{"formula": "GeBiSbTe4", "sg": "C2/m, #12", "xc": "GLLB-SC", "calculated bandgap energy [eV]": 0.85, "observed": "GeBiSbTe4 (trigonal, R-3m): band gap = 0.2 eV"}